DFT results

Within r²SCAN+rVV10, a regular Hf-O bond near the interface of HfO2/nitrided SiO2 on Si(001) (1.1 Å into the amorphous SiO2 from interface 2, the first interface of SiO2 with HfO2, total charge 0, reaction: Hf-O + HF → Hf-F + H-O) (remark: one path at one site in one model; may include a change elsewhere in the stack; the end is hardly a minimum; not checked against measurements) is found to have an EFS relative to neutral site + HF(g) of 1.11 eV.
Within r²SCAN, W on Hf's site next to interstitial H in monoclinic HfO2 [P21/c] (net spin 2 μB at charge +1 and 1 μB at charge 0, in a metastable form at charge +1) (remark: the spin is unsure; a lower electronic state was found; the carrier changes its orbital on the way; one vibration describes it poorly; the host also self-traps holes; such barriers missed their lab check, and real ones can be far lower) is found to have a classical h⁺ capture barrier (CCD curve crossing, q_initial = 0) of 0.00 eV.
HF adsorbed on a PtSi(011) slab (axes b < a < c), Si-terminated and precovered with 5.7 F per nm² (surface cell area 1.58 nm²) was studied in optB88-vdW//rev-vdW-DF2 (remark: the same calculation in rev-vdW-DF2 missed its lab check on clean surfaces; the surface itself rearranges; the layer rearranges into a lower form than its reference), where its adsorbate binding energy (negative = attractive) equals -0.33 eV and its ΔΔE_ads vs. clean surface (positive = weaker binding) equals -0.08 eV.
The reaction I(g) → I(surface) on initially bare Rh(100), after adsorbing 3.5 I per nm² (1.15 nm² cell) was studied in rev-vdW-DF2//r²SCAN+rVV10 (remark: r2SCAN+rVV10 missed its lab check; r2SCAN+rVV10's magnetism here may be an artefact), where its integral reaction energy at this coverage, averaged from zero coverage equals -3.77 eV.
A Si dangling bond (backed by three Si, a centre of the Pb family) near the interface of SiO2 on Si0.75Ge0.25(110) with the in-plane lattice parameter of the Si0.75Ge0.25 fixed to that of Si (0.7 Å into the Si0.75Ge0.25 from interface 2, total charge 0, reaction: Si-H + HF → Si-F + H2) was studied in r²SCAN (remark: one path at one site in one model; an end point may not be fully relaxed; the products have a lower arrangement; only H's modes are counted; not checked against measurements), where its ZPE correction to the forward barrier (H) equals -0.116 eV, its zero-point energy of the transition state minus that of the reactant state, with deuterium equals -0.082 eV, its ZPE correction to the reverse activation energy (H) equals -0.060 eV, its zero-point energy correction to the reverse barrier for deuterium equals -0.042 eV, its ZPE correction to the reaction energy (H) equals -0.057 eV and its difference in zero-point energy between products and reactants, with deuterium equals -0.040 eV.
The band of the C-H stretch of CH bonded to two C and Hf (10 modes per cell) at the reacting site before the step O-Hf(C5H5)2Cl* + H2O → O-Hf(C5H5)2(OH)* + HCl (earlier: HfCp2Cl2 binds at O-H and loses Cl as HCl) on Q³ α-cristobalite SiO2(101) surface (4.9 SiOH nm⁻²) (cell area 1.6 nm²) was studied in r²SCAN+rVV10, where its average length of the bonds undergoing the stretching vibration equals 1.080 Å and its longitudinal Cartesian force constant between the bonded atoms equals 33.9 eV/Å².
The C–C complex (CO–CO) in HfO4Zr [Pc, No. 7] (polar orthorhombic phase, Hf and Zr in alternate (001) planes, charge +1, spin 1/2, on the O site with 2 Hf and 2 Zr at a mean 2.19 Å and the O site with 2 Hf and 2 Zr at a mean 2.19 Å, about C1 symmetry, nucleus: Zr with 6 O at 1.97 to 2.43 Å and 2 C at 2.28 to 2.32 Å, 2.28 Å from the atom with the most spin) was studied in r²SCAN on HSE06 geometries (remark: hardly checked against measurements for such a metal; this charge is never the stable one; much of the isotropic part may be the PAW potential's error; the isotropic part is numerically unsure by about 3 MHz; the orbital term is left out, and may be large; the isotropic part lacks core polarization; in a test radical the isotropic part was over 25% off the all-electron value), where its a_iso(⁹¹Zr) equals 22.3 MHz.
Within r²SCAN, NTa [P-6m2, No. 187] (WC prototype, [2-1-13] tensile loading, all other stresses zero) (remark: past the first instability in r2SCAN) is found to have a strain energy at 15% tensile strain of 300.2 meV per atom, a strain energy at 17.5% tensile strain of 376.8 meV per atom, a strain energy at 20% tensile strain of 452.7 meV per atom and a strain energy at 22.5% tensile strain of 525.7 meV per atom.
Within r²SCAN on r²SCAN+rVV10 geometries, the reaction Si-N + H2 → Si-H + H-N of one molecule with one Si-N bond in hydrogenated amorphous silicon carbonitride (a-SiCN:H, 21 at.% H, Si46N32C26H28 cell) (at one 1.84 Å bond picked for a low product, with the attacked Si bonded to 1 N and 3 C, and the leaving N to 3 Si at angles of 84° and 132° to the bond) (remark: the same calculation in r2SCAN+rVV10 missed its lab check on reaction energies; the glass is a bond-switching model; this glass's gap and easiest reactions may be those of defects) is found to have a reaction energy relative to the gas-phase molecule and the pristine glass (negative = exothermic) of -0.78 eV.
iridium interstitial in amorphous GeO2 (charge state 0, averaged over the lowest-energy site in each cell) was studied in HSE06 on r²SCAN geometries (remark: not checked against measurements; a learned potential made the glass), where its formation energy with μ_Ir set to the energy of an isolated Ir atom equals -3.41 eV.
The recoil ejection of H from the surface of Si(110), with one H on each top Si atom, then modified (added H: 3.2 per nm²) (kick along the outward normal to the H atom, which has 1 H-Si bond to the surface and is outermost, 1.25 nm² cell at 0 K) was studied in r²SCAN (remark: on a coarse k-mesh that may miss the band edges), where its computed energy gap of the slab prior to the recoil event equals 2.14 eV.
An Al atom (bonded to 5 O at 1.81 to 2.01 Å; 4.0 Å from the defect's centre; at the interface) at an O vacancy with added 2 H (charge +4; 1.4 Å into the amorphous Al2O3 from the interface) in a stack of amorphous Al2O3 on an amorphous SiO2 substrate was studied in HSE (remark: one small model of the interface; includes a wider rearrangement of the stack; an unsure alignment; the passivant doesn't stay bonded at the defect), where its ground-state Al partial charge from intrinsic atomic orbitals equals 1.36 e.
oxygen vacancy near the SiO2/Si(110) interface (5.0 Å into the amorphous SiO2 from interface 1, total charge 0, reaction: Si-Si + a free H atom → Si• + H-Si, or a bridge of H) was studied in r²SCAN (remark: one path at one site in one model; not checked against measurements), where its ETS − EIS equals 0.94 eV, its ETS − EFS equals 2.43 eV and its ΔE_rxn equals -1.49 eV.
Within r²SCAN+rVV10, a Cl atom (bonded to 3 Cu of the surface) of reacted WO2Cl2 (split into ClO2W (on Cu) and Cl (on Cu)) on clean (111) surface of copper (adsorption density 1.14 nm⁻²) (remark: other products may be lower) is found to have a length of the shortest bond from chlorine to surface copper of 2.33 Å, a Cl-Cu bond length to surface (max) of 2.39 Å and a vertical distance above the highest heavy atom of the adsorbate-free surface of 1.9 Å.
Within RPBE on rescaled r²SCAN geometries, B trapped at a vacancy of Ta in Ta4N5 [I4/m] (B next to 3 N) (remark: not checked against measurements) is found to have a binding energy of interstitial boron to the vacancy excluding ZPE (positive for attraction) of 2.13 eV and a vacancy trap binding energy for the boron interstitial (attraction positive, r2SCAN ZPVE included) of 2.14 eV.
The band of the symmetric C-H stretch of CH2 bonded to C and Ir (mixed with the antisymmetric C-H stretch of CH3 bonded to C; one mode per cell) at the reacting site before the step ZnEt* → Zn* + Et* (earlier: ZnEt2 dissociates at its bond to Et) on clean (111) surface of iridium (cell area 1.0 nm²) was studied in GGA-PBEsol, where its average length of the bonds undergoing the stretching vibration equals 1.105 Å.